Simulation summary

- CrIr$_2$Sn intermetallic (Fm-3m): PBEsol formation energy from the elements 0.05 eV per atom
- AgCu$_2$Al$_4$ intermetallic (R-3m): PET-OMat-S (machine-learned potential) formation energy from the elements -0.07 eV per atom
- CdInPS (R3m): HSE06 bulk elastic modulus 65 GPa
- In2Ga4Te5Se (Cm), -1.5% biaxial strain in the (010) plane: r2SCAN+D3(BJ) strain energy 2.480 meV atom⁻¹, direction-averaged in-plane stress σ$_{ip}$ (positive for tension) -0.798 GPa
- Ta$_3$W$_2$Mo intermetallic (Cmmm), biaxially strained by -1% in the (100) plane: PBEsol atomic volume 16.3 Å3/atom
- MnFeCo$_3$PtNi$_2$ (P2/m), biaxially strained by +3.6% in the (001) plane: HSE06 magnetic moment per atom 1.88 μ_B/atom
- AgCuAlInSe$_4$ (I-4): HSE06 calculated E$_g$^dir 1.127 eV, hole effective mass (harmonic mean over directions) 0.338 m_e
- Mg$_2$Al$_2$Se$_3$Te$_2$ (P-3m1): PET-OMAD-S+D3(BJ) (machine-learned potential) formation energy from the elements -0.82 eV per atom
- Pb$_3$TaSn$_2$O$_9$ (lead tantalum tin oxide) (P-3m1): r2SCAN formation energy from the elements -1.80 eV per atom
- Ir$_2$Pd$_2$CoNi$_3$Si$_4$ (Fmm2), [010]–[100] shear strain: +1.5%: r2SCAN DOS near E$_F$ (about ±0.4 eV) 0.486 states/eV per atom, strain energy 0.942 meV atom⁻¹, shear stress 1.637 GPa
- SrAg3Al2 (P6/mmm): HSE06 lowest zone-centre optic mode frequency (negative when imaginary) 52.61 cm-1
- TiRhPtCu (Pmmm), at 1.5 GPa: HISS DOS near E$_F$ (about ±0.2 eV) 0.136 states/eV per atom
- CsGaTe2 (Ama2): optB88-vdW hole effective mass (harmonic mean over directions) 0.957 m_e
- cubic perovskite potassium tantalate, (110)-plane biaxial strain: +2%, cell clamped out of plane: LMBJ (remark: doubtful) hole effective mass (harmonic mean over directions) 1.828 m_e
- Pb$_4$HgSe$_2$Te$_3$ (I4mm): GFN1-xTB (tight binding) lowest zone-centre optic mode frequency (negative when imaginary) -65.25 cm-1
- Rb$_3$TcH$_6$ (rubidium technetium hydride) (Fm-3m): BLYP atomic volume 19.0 Å3/atom